MS2 run on VRh (Pm-3m, #221) finished: ΔH_f = -0.27 eV per atom
RPA@r2SCAN run on Ag2In3 (P-3m1, #164) finished: ΔH_f = 0.02 eV per atom